Q: What does EAM (force field) give for the (001) face of orthorhombic TiTaMo₂ in Cmcm (4.5 Å thin film)?
A: The surface formation energy is 1.91 J/m^2.

Task: estimate the LDA result for a neutral vacant silver site (Va_Ag) (4-fold site) in tetragonal Ag₅InF₈ in I-4 (28-atom cell, chemical potentials of the pure elements) (remark: doubtful: it includes the strain energy of another functional's geometry).
Answer: ΔEf 0.83 eV

Task: estimate the AM05 result for the (010) face of monoclinic TiGeN₂O in Cc (12.0 Å thin film).
Answer: electron affinity (EA) 3.04 eV

Q: What does GGA-PBEsol give for a slab cut parallel to the (110) plane of CrZn₄ (~13 Å thick ({210} of the parent cubic lattice), outermost Zn replaced by Cd)?
A: The mean distance to the closest neighbouring atom is 2.625 Å, the distance between the outermost atomic planes is 11.96 Å and the nearest-neighbor distance between a substituted site and the rest of the film is 2.728 Å.

Task: estimate the OFR2 result for Bi substituting for Ti in Ti3Pt in Pm-3n (1 in 24).
Answer: average DOS within approximately ±0.4 eV of the Fermi level 1.147 states/eV per atom

Q: What does GGA-PBEsol give for orthorhombic Pd₃Sb₂ in Ibam (remark: without LO-TO splitting)?
A: The highest phonon wavenumber at q = 0 (without LO–TO splitting) is 282 cm⁻¹.

Q: What does r²SCAN give for the (11-20) surface of Bi2AsS in R-3m (6.0 Å film) (remark: doubtful)?
A: The average DOS within approximately ±0.2 eV of the Fermi level is 0.397 states/eV per atom.

Q: What does LDA give for a zirconium-on-scandium substitution (Zr_Sc) in tetragonal Sc₂CuAl in P4/mmm (doped with 12.5% zirconium)?
A: The average DOS within approximately ±0.4 eV of the Fermi level is 0.760 states/eV per atom.

Task: estimate the optB88-vdW result for a sheet of Zr3S5Te (remark: doubtful).
Answer: IP 6.16 eV

Q: What does optPBE-vdW give for monoclinic RuRh₂Pt₆ in C2/m?
A: The calculated energy gap is 0.00 eV.

Task: estimate the GGA-PBEsol result for a neutral yttrium-on-antimony antisite (Y_Sb) (site 2 of 3) in monoclinic Y₆AsSb₅ in C2/m (periodic cell with 36 atoms).
Answer: average DOS within approximately ±0.4 eV of the Fermi level 0.339 states/eV per atom

Task: estimate the r2SCAN+rVV10 result for the (110) face of tetragonal Rh₈Ni in I4/mmm (16.9 Å thin film).
Answer: work function Φ 5.22 eV